| compound | space group | system | observed | functional | calculated E_gap [eV] |
|---|---|---|---|---|---|
| TlCl | Fm-3m | +1.5% [001] uniaxial strain | unstrained TlCl (CsCl structure, Pm-3m): band gap 3.25 eV (4.2 K, indirect, X6+ to R6-) | GW (G0W0@PBE) | 3.98 |